We ran CCSD(T)//ωB97X-D3(BJ) on gaseous AsHF2 (name: difluoroarsine) (remark: not checked against measurements) and found that its IE_ad is 10.89 eV, its adiabatic EA is 0.71 eV and its anion vertical detachment energy is 2.94 eV. When gaseous CHF2Br (name: bromodifluoromethane) is calculated with r2SCAN-D4//ωB97X-D3(BJ), the IE_ad is 10.82 eV. When gaseous CrI3 (name: chromium triiodide) is calculated with r2SCAN-D4//ωB97X-D3(BJ) (remark: not checked against measurements), the AIE (cation rearranges) is 9.27 eV and the adiabatic EA is 3.59 eV. We ran r2SCAN-D4//ωB97X-D3(BJ) on gaseous TiCl3(NEtMe) (name: trichloro(ethylmethylamido)titanium) (remark: not checked against measurements; the ion is at best metastable) and found that its IE_ad is 8.40 eV. When gaseous iPr (name: isopropyl radical) is calculated with r2SCAN-D4//ωB97X-D3(BJ), the IE_ad is 7.42 eV. When gaseous RuF(OH) (name: fluoro(hydroxo)ruthenium) is calculated with ωB97M-V//ωB97X-D3(BJ) (remark: not checked against measurements; a ground state's spin is unsure), the IE_ad is 9.46 eV. When gaseous Al(iPr)Cl (name: chloro(isopropyl)aluminium) is calculated with ωB97M-V//ωB97X-D3(BJ), the IE_ad is 6.66 eV. We ran ωB97M-V//ωB97X-D3(BJ) on gaseous Hf(SiMe3)Cl2 (name: dichloro(trimethylsilyl)hafnium) (remark: not checked against measurements) and found that its AIE (cation rearranges) is 6.07 eV. When gaseous Ta(NH2) (name: amidotantalum) is calculated with PBE0-D3(BJ)//ωB97X-D3(BJ) (remark: not checked against measurements; a ground state's spin is unsure), the IE_ad is 6.76 eV. When gaseous GeH2F2 (name: difluorogermane) is calculated with B2GP-PLYP-D3(BJ)//ωB97X-D3(BJ) (remark: not checked against measurements), the IE_ad is 12.09 eV, the adiabatic EA is 0.08 eV and the anion vertical detachment energy is 2.44 eV. When gaseous AlMe2(nPr) (name: dimethyl(propyl)aluminium) is calculated with r2SCAN-D4//ωB97X-D3(BJ), the IE_ad is 7.98 eV. When gaseous CoO(OH)2 (name: dihydroxooxocobalt) is calculated with ωB97M-V//ωB97X-D3(BJ) (remark: not checked against measurements; unsure, as CCSD(T) disagrees; spin-contaminated), the AIE (cation rearranges) is 9.42 eV. We ran ωB97M-V//ωB97X-D3(BJ) on gaseous Co(NO)(N2) (name: (dinitrogen)(nitrosyl)cobalt) (remark: not checked against measurements; spin-contaminated) and found that its IE_ad is 6.88 eV. When gaseous BH2(NHMe) (name: (methylamino)borane) is calculated with r2SCAN-D4//ωB97X-D3(BJ) (remark: not checked against measurements), the IE_ad is 9.49 eV. When gaseous Ni(OMe)2 (name: dimethoxonickel) is calculated with ωB97M-V//ωB97X-D3(BJ) (remark: not checked against measurements; a ground state's spin is unsure), the IE_ad is 9.17 eV. When gaseous SiH3(CF3) (name: (trifluoromethyl)silane) is calculated with PBE0-D3(BJ)//ωB97X-D3(BJ) (remark: not checked against measurements; the ion is at best metastable), the IE_ad is 10.64 eV and the anion vertical detachment energy is 1.41 eV.